Computed values

KSmSe2 (R-3m, #166), uniaxially strained by +2% along [11-20], zero transverse strain by PBEsol -> mean distance to the nearest neighbour 3.011 Å, shortest distance from K to its first shell of neighbours 3.304 Å, longest distance from K to its first shell of neighbours 3.343 Å
Nb4CoPt3Si4 (Pm, #6), in the Nb4CoPt3Ge4 lattice by r2SCAN -> mean distance to the nearest neighbour 2.506 Å, mean distance from the Si site to its 9 nearest neighbours 2.622 Å
CoIrSi (P63/mmc), on the lattice of CoNiSi by PBEsol -> mean distance to the nearest neighbour 2.297 Å, mean distance from the Ir site to its 14 nearest neighbours 2.525 Å
hexagonal Mn5Ge3 (P63/mcm), +2.4% biaxial strain in the (0001) plane, other dimensions held by PBEsol -> mean distance to the nearest neighbour 2.463 Å, shortest distance from Mn to its first shell of neighbours 2.442 Å, longest distance from Mn to its first shell of neighbours 3.077 Å
MgZnO2 (C2/m, #12), (001) in-plane biaxial strain of +3%, no out-of-plane cell relaxation by r2SCAN -> mean distance to the nearest neighbour 2.138 Å, shortest distance from Zn to its first shell of neighbours 2.146 Å, longest distance from Zn to its first shell of neighbours 2.196 Å
Mg4Mo3WN8 (Imm2, #44), (001) in-plane biaxial strain of -3%, no out-of-plane cell relaxation by r2SCAN -> mean distance to the nearest neighbour 2.082 Å, shortest distance from N to its first shell of neighbours 2.079 Å, longest distance from N to its first shell of neighbours 2.126 Å
SrMgAg5 (I-4m2, #119), (001) in-plane biaxial strain of +1%, no out-of-plane cell relaxation by r2SCAN -> mean distance to the nearest neighbour 2.860 Å, shortest distance from Mg to its first shell of neighbours 2.743 Å, longest distance from Mg to its first shell of neighbours 2.992 Å
CdI2-type silicon disulfide, shear strain of +4.5% between the [0001] and [1-100] directions by HSE06+D3 -> mean distance to the nearest neighbour 2.287 Å, shortest distance from S to its first shell of neighbours 2.287 Å, longest distance from S to its first shell of neighbours 2.290 Å
CF2OS (P21/c, #14), (010) in-plane biaxial strain of -2.25%, no out-of-plane cell relaxation by HSE06+D3 -> mean distance to the nearest neighbour 1.381 Å, shortest distance from C to its first shell of neighbours 1.188 Å, longest distance from C to its first shell of neighbours 1.188 Å
Nb3CN2 (Immm, #71), shear strain of +4.5% between the [010] and [001] directions by r2SCAN -> mean distance to the nearest neighbour 2.173 Å, shortest distance from N to its first shell of neighbours 2.207 Å, longest distance from N to its first shell of neighbours 2.286 Å
La3TiAl2O9 (P-3m1, #164), (11-20) in-plane biaxial strain of +3%, no out-of-plane cell relaxation by r2SCAN -> mean distance to the nearest neighbour 2.081 Å, shortest distance from Al to its first shell of neighbours 1.903 Å, longest distance from Al to its first shell of neighbours 1.961 Å
K3Mg2F7 (I4/mmm, #139), (001) in-plane biaxial strain of -3%, no out-of-plane cell relaxation by r2SCAN -> mean distance to the nearest neighbour 2.116 Å, shortest distance from K to its first shell of neighbours 2.578 Å, longest distance from K to its first shell of neighbours 2.766 Å
PtCu3Al6 (P3m1, #156), (0001) in-plane biaxial strain of +2.4%, no out-of-plane cell relaxation by r2SCAN -> mean distance to the nearest neighbour 2.480 Å, shortest distance from Al to its first shell of neighbours 2.428 Å, longest distance from Al to its first shell of neighbours 3.118 Å
Ru3Ga2B2 (Cmmm, #65), uniaxially strained by +3.6% along [001], zero transverse strain by r2SCAN -> mean distance to the nearest neighbour 2.266 Å, shortest distance from Ru to its first shell of neighbours 2.291 Å, longest distance from Ru to its first shell of neighbours 2.577 Å
Nb2Ti3Cu4 (P-3m1, #164), in the Nb2Ti3Mo4 lattice by r2SCAN -> mean distance to the nearest neighbour 2.633 Å, mean distance from the Cu site to its 8 nearest neighbours 2.745 Å
HfAl3C2N2 (C2/m, #12), in the HfMo3C2N2 lattice by r2SCAN -> mean distance to the nearest neighbour 2.159 Å, mean distance from the Al site to its 6 nearest neighbours 2.212 Å